Simulation summary

clean Ir(111), C atom (bonded to 3 H and C; C-C 1.50 Å) of intact adsorbed acetylacetone (enol), coverage 0.98 per nm² by PBEsol ΔSCF on r2SCAN+rVV10 geometries (remark: not checked against measurements) → core-level C 1s binding-energy shift (relative to C bonded to 3 H and C in gaseous Hacac, 1.49 Å from its heavy neighbour, after adding the adsorbate-free surface's work function) -1.24 eV
RuO4 adsorbed on amorphous SiO2 with 4.1 OH per nm², coverage 0.69 per nm², intact by HSE06-D3//r2SCAN+rVV10 (remark: the same calculation in r2SCAN+rVV10 missed its lab check; one small patch, and a learned potential made the glass; the surface is metastable, as it has a lower form) → E_ads (negative for stable adsorption) -0.70 eV
amorphous In-Ga-Zn oxide (In:Ga:Zn = 1:1:4), In atom (neighbours O at 2.13, 2.15, 2.18, 2.22, 2.32 and 2.36 Å; nearest metal Ga at 2.89 Å), defect-free, quenched sample 4 by HSE06 ΔSCF on r2SCAN geometries (remark: not checked against measurements; a learned potential made the glass) → In 3d core-level binding energy shift relative to the In average in the defect-free film -0.02 eV
In-Zn-O in the amorphous phase (In:Zn at. ratio 1:3), Zn atom (bonded to 5 O; 3.99 Å from the defect) at interstitial H (charge -1; as H on metal; nearest metals Zn at 1.8 Å, Zn at 1.9 Å, In at 2.1 Å, Zn at 2.9 Å and Zn at 3.0 Å) by HSE06 on r2SCAN geometries (remark: such values missed their lab check; a learned potential made the glass; usually not the lowest form at this charge) → ⁶⁷Zn quadrupole coupling constant (C_Q) -22.6 MHz
hexagonal La2O3 (P-3m1), vacancy of O, charge +1, spin 1/2, on the O site with 6 La at a mean 2.73 Å, about D3d symmetry, nucleus: O with 4 La at 2.37 to 2.40 Å, 2.4 Å from the atom with the most spin, mean of 6 alike by DD-PBE0 on HSE06 geometries → isotropic part of the ¹⁷O hyperfine tensor -1.19 MHz, ¹⁷O axial hyperfine parameter b with A∥ = a + 2b -0.28 MHz, nuclear quadrupole coupling constant of ¹⁷O -0.44 MHz, spin density integrated over the atom's Voronoi cell 0.002 electrons
reaction 4 AlH3(N(CH3)3)(g) + NiCp(NO)(g) → NiAl3(s) + AlCp(g) + 4 N(CH3)3(g) + 7/2 H2(g) + NH3(g) + H2O(g) by r2SCAN+rVV10//rev-vdW-DF2 (remark: this method missed its lab check, putting depositions too far uphill) → reaction energy (electronic) -4.14 eV, free energy change of the reaction at 200 °C, 1 bar of each gas -7.22 eV, free energy change of the reaction at 300 °C, 1 bar of each gas -7.90 eV, free energy change of the reaction at 400 °C, 1 bar of each gas -8.58 eV
gaseous IrO2(OH)2⁺, singlet, cation of: dihydroxodioxoiridium by ωB97X-D3(BJ) → shortest central atom–ligand distance d(Ir–O) 1.659 angstrom, maximum centre-to-ligand Ir–O distance 1.853 angstrom, smallest oxygen–iridium–oxygen angle 82 deg, largest O–Ir–O bond angle 124 deg
clean Si(001)-2x1, reaction Si3H8(g) → SiH(SiH3)2* + H* (dissociative adsorption; SiH(SiH3)2 goes to the Ge atom and H to the Si atom) at the two atoms of one dimer (bare Si and bare Ge), 2.36 nm² cell by RPBE//r2SCAN+rVV10 (remark: r2SCAN+rVV10 missed its lab check on barriers) → activation barrier from the adsorbed state 0.29 eV, TS energy vs. separated reactants 0.44 eV, activation energy of the reverse reaction 1.61 eV, maximum uphill energy along the reaction pathway, from any state to any later one 0.44 eV
aluminium (Al) (Fm-3m), (111) cleavage through a layer of substitutional Bi on Al sites, 3.63 Bi per nm² or 1 per 4 primitive cells of the plane, neutral cell, cut between atomic planes 2.30 Å apart by r2SCAN+rVV10 on r2SCAN geometries (remark: the same calculation in r2SCAN missed its lab check; the guests' form in the crystal is probably only metastable) → E_seg per Bi atom (bulk → relaxed cleavage surface, negative values weaken cohesion) -2.32 eV, relaxed (W_sep − W_sep,pure)/W_sep,pure -61.3 %
Si(111), with one H on each top Si atom, F atom (bonded to Si of the surface; accepting an H bond from F) of reacted XeF2 (split into Xe (with no bond to the surface), F (on Si) and HF (with H from the slab, with no bond to the surface)), coverage 0.87 per nm² by r2SCAN+rVV10 (remark: other products may be lower) → F–Si bond length to the surface 1.65 angstrom, H···A distance as acceptor A in F–H···A 1.72 angstrom, height above the topmost non-hydrogen atom of the adsorbate-free surface 1.6 angstrom
Ga-Zn-O in the amorphous phase (Ga:Zn at. ratio 1:2), O atom (bonded to 1 Ga and 2 Zn; 3.70 Å from the defect) at an O vacancy holding one H (charge -1; as H on metal; the missing O was bonded to 2 Ga and 1 Zn; nearest metals Zn at 1.6 Å, Ga at 1.8 Å, Zn at 3.0 Å, Ga at 3.2 Å and Zn at 3.3 Å) by r2SCAN meta-GGA (remark: such values missed their lab check; a learned potential made the glass; metals trap two of the electrons, and in HSE06 such forms are almost never as stable as charge +1) → ¹⁷O QCC (C_Q) 5.07 MHz, EFG asymmetry parameter η 0.16
elemental rhodium (Rh) (Fm-3m), substitutional lanthanum (La_{Rh}) by r2SCAN meta-GGA → defect relaxation volume (216-site supercell) 14.1 Å3, nearest defect atom–Rh distance 2.79 angstrom, QTAIM charge of the La defect atom 1.20 e
CH3N(CH)CH2CN(CH3)CH3* dissociation to CH3N(C)CH2CN(CH3)CH3* + H* at the (111) surface of nickel by harmonic transition-state theory on optB88-vdW//rev-vdW-DF2 (remark: the same calculation in rev-vdW-DF2 missed its lab check on barriers) → log10 of the forward rate constant in s⁻¹ at 200 °C 11.0, log10 of the forward rate constant in s⁻¹ at 300 °C 11.5, log10 of the forward rate constant in s⁻¹ at 400 °C 11.9, log10 of the reverse rate coefficient in s⁻¹ per surface site at 300 °C, for unit coverages of the reacting species 6.2
gaseous CH2FCHF, name: 1,2-difluoroethyl radical by binary-encounter-Bethe (BEB) theory on Hartree-Fock orbitals with an ωB97M-V threshold (remark: not checked against measurements) → rate coefficient for ionization by electron impact (Maxwell–Boltzmann distribution, k_BT_e = 2 eV) 7.3e-17 m³/s, rate coefficient for ionization by electron impact (Maxwell–Boltzmann distribution, k_BT_e = 3 eV) 5.9e-16 m³/s, rate coefficient for ionization by electron impact (Maxwell–Boltzmann distribution, k_BT_e = 5 eV) 4.4e-15 m³/s, rate coefficient for ionization by electron impact (Maxwell–Boltzmann distribution, k_BT_e = 10 eV) 2.9e-14 m³/s
non-crystalline Si3N4 functionalized with NH2 at 4.3 groups/nm² and NH at 4.3 groups/nm², Cl atom (bonded to Cl, and to N of the surface) of intact adsorbed Cl2, coverage 0.86 per nm² by HSE06 ΔSCF on r2SCAN+rVV10 geometries (remark: its lab check passed, but had no case like this; one small patch, and a learned potential made the glass; the surface is metastable, as it has a lower form; less sure, as electrons probably drifted into a level that the hole pulls down) → Cl 2p3/2 binding energy (referenced to the vacuum level of the adsorbate-free surface, calibrated to one measured line) 203.88 eV
isolated system of one neutral sulfur atom and one neutral rubidium atom, lowest electronic state found, spin-unrestricted by scalar-relativistic r2SCAN → net unpaired electron count at an internuclear distance of 0.2 Å 1, net unpaired electron count at an internuclear distance of 0.25 Å 1, net unpaired electron count at an internuclear distance of 0.3 Å 1, net unpaired electron count at an internuclear distance of 0.35 Å 1, net unpaired electron count at an internuclear distance of 0.4 Å 1, net unpaired electron count at an internuclear distance of 0.45 Å 1
Mo(CH2CHCH) adsorbed on Mo(110) by rev-vdW-DF2 → shortest Mo-Mo bond length at the adsorbate/surface interface 2.40 angstrom, d_min(C–Mo), adsorbate C to surface Mo 2.23 angstrom, d_min(H–Mo), adsorbate H to surface Mo 2.12 angstrom, intramolecular Mo–C bond length of the adsorbed species 2.40 angstrom, length of the longest C-H bond within the adsorbed species 1.14 angstrom, C–C bond length in the adsorbate 1.45 angstrom
clean Cu(110), recoil ejection of Cu from the surface, kick 25° from the outward normal at a random open azimuth to the Cu atom, which has 7 Cu-Cu bonds to the surface and is outermost, 0.72 nm² cell at 0 K, one trajectory after a recoil of 6.516 eV by r2SCAN molecular dynamics → vertical rise Δz of Cu at 13.26 fs 0.53 angstrom, vertical rise Δz of Cu at 26.16 fs 1.01 angstrom, vertical rise Δz of Cu at 42.32 fs 1.55 angstrom, vertical rise Δz of Cu at 57.3 fs 2.00 angstrom, vertical rise Δz of Cu at 78.98 fs 2.55 angstrom, vertical rise Δz of Cu at 102.49 fs 3.05 angstrom
monoclinic ZrO2(-111), hydroxylated (4.5 bridging OH per nm²), reaction hexyne → C6H10* (in which its C bonds to the surface's O; hexyne = 3-hexyne), 1.33 nm² cell, gas at 10 Pa by transition-state theory on optB88-vdW//r2SCAN+rVV10 (remark: r2SCAN+rVV10 missed its lab check on sticking probabilities; with estimated vibrations) → log10 of the first-order rate constant for reaction of the adsorbed species, in s⁻¹, at 250 °C -0.9
the aqueous conversion of [Al(C6H5O7)(OH)(H2O)2]⁻ (octahedral, singlet, ligand bound by 1 alcohol OH and 2 carboxyl O, protonated at coordinated alcohol O) to [Al(C6H5O7)(OH)(H2O)]⁻ (trigonal bipyramidal, singlet, ligand bound by 1 alcohol O and 2 carboxyl O, protonated at carboxyl O), balanced by liquid water; ligand, in any protonation state: citrate by ωB97M-V/SMD//B3LYP-D4 with no outer waters (remark: not checked against measurements) → Gibbs energy change under standard-state conditions at 25 °C 6.0 kJ/mol
thermal ALD of Al3Sc on Al/Sc-terminated Al3Sc(111) from Sc(N(CH3)2)3, then Al(CH3)3, doses: 10 Pa for 2 s then 100 Pa for 10 s, with 5 s purges by a mean-field microkinetic model on rev-vdW-DF2 (worse than guessing on published processes) (remark: this model missed its lab check; growth from the precursor alone may be false; the model has no sink for the precursor's carbon, so any that stays limits growth; saturation is unsure, as dense layers rebuild the surface; the cycles deposit an excess of the co-reactant's metal, with solid C favoured; the co-reactant alone keeps depositing its own metal) → net Al growth per cycle at 400 °C 3.8 atoms/nm², net Sc growth per cycle at 400 °C 0.00 atoms/nm²
isolated system of one neutral sulfur atom and one neutral cesium atom, lowest electronic state found, head-on collision, by centre-of-mass energy by scalar-relativistic MP2 (remark: not checked against measurements) → minimum interatomic separation R_min in a collision at 1 eV 2.051 angstrom, minimum interatomic separation R_min in a collision at 3 eV 1.931 angstrom, minimum interatomic separation R_min in a collision at 10 eV 1.704 angstrom, minimum interatomic separation R_min in a collision at 30 eV 1.445 angstrom, minimum interatomic separation R_min in a collision at 100 eV 1.144 angstrom, minimum interatomic separation R_min in a collision at 300 eV 0.849 angstrom
HF adsorbed on bare AlN(10-10), coverage 1.08 per nm², reacted: split into F (on Al) and H (on N), 1 F-H bond opened by HSE06-D3//r2SCAN+rVV10 (remark: not checked against measurements) → ΔE_ads, reactive, from the gas phase (exothermic < 0) -3.60 eV
gas-phase ion-pair formation e⁻ + SiMe(NH2)2 → SiMe(NH2)⁺ + NH2⁻ + e⁻ by PBE0-D3(BJ)//ωB97X-D3(BJ) (remark: not checked against measurements) → thermochemical threshold Eth(0 K) 10.09 eV
Al at the Ru(0001)/TiN(111) coincidence interface with Ti-terminated TiN, one solute atom per 1.01 nm², matched at 16:13 surface cells, rotated by 13.9°, TiN strained by 0.3% and 0.3% by r2SCAN meta-GGA (remark: not checked against measurements; an idealized interface, with no sites tried inside the TiN; the conductor would break within itself first) → solute free-surface segregation energy, TiN fracture surface vs bulk Ru substitutional site (negative if favourable) 0.72 eV
gaseous ZnH(OH), name: hydrido(hydroxo)zinc by binary-encounter-Bethe (BEB) theory on Hartree-Fock orbitals with an ωB97M-V threshold (remark: not checked against measurements) → peak total electron-impact ionisation cross-section 5.12 Å², position of the maximum in the electron ionisation cross-section 90 eV
orthorhombic copper germanium selenide (Imm2), r2SCAN structure, axes a < c < b by LAK + Boltzmann transport with a constant mean free path (remark: the same calculation in r2SCAN missed its lab check; its Fermi surface is small, so slight doping could change this greatly; it has a gap, or nearly one, in some functional, so may be no metal; so anisotropic that a polycrystal's value can lie far from the mean) → apparent carrier concentration from the magnitude of the mean Hall coefficient at 295 K 0.0869 ×10²² cm⁻³, Hall mobility at 295 K divided by the mean free path in nm 4.22 cm²/Vs
gas-phase dissociative ionization e⁻ + V(NEtMe) → V + NEtMe⁺ (rearranged) + 2 e⁻ by CCSD(T)//ωB97X-D3(BJ) (remark: not checked against measurements; a ground state's spin is unsure) → thermochemical threshold Eth(0 K) 8.20 eV
O at the (10-13)[1-210] symmetric tilt grain boundary of hcp Ru, one solute atom per 0.67 nm² by r2SCAN meta-GGA (remark: only its sign was checked against measurements; the host has moments that may be an artifact) → Rice-Wang change in work of separation per solute atom, solute at its most stable site on either fracture surface (negative if embrittling) -3.25 eV, Δ(2γ_int), solute at its most stable site on either fracture surface -0.78 J m⁻²
single GeS sheet adopting the SnS crystal structure, at +4% strain along the zigzag axis with the other axis held, relaxed from a polar start by r2SCAN meta-GGA (remark: not checked against measurements) → absolute VBM position (referenced to the vacuum above) -5.372 eV, energy of the conduction band bottom with the top-side vacuum level set to zero -3.181 eV
rock-salt magnesium monoxide, interstitial boron atom (B_{i}) by r2SCAN with HSE06 band edges (remark: a lower state may be missing; a further charge may be stable) → highest stable charge state 3 e, lowest stable charge state -1 e
isolated system of one neutral platinum atom and one neutral lead atom, lowest electronic state found, spin-unrestricted by scalar-relativistic r2SCAN → net unpaired electron count at an internuclear distance of 0.45 Å 2, net unpaired electron count at an internuclear distance of 0.6 Å 2, net unpaired electron count at an internuclear distance of 0.7 Å 2, net unpaired electron count at an internuclear distance of 0.8 Å 2, net unpaired electron count at an internuclear distance of 0.9 Å 2, net unpaired electron count at an internuclear distance of 1 Å 2